First-principles data

We ran HSE06 on chalcostibite CuSbS2 (space group Pnma) and found that its calculated Eg is 1.64 eV. When it is measured, the band gap is 1.5 eV (approximate). When K2LiIrF6 (space group Fm-3m) is calculated with HSE06, the calculated Eg is 4.60 eV.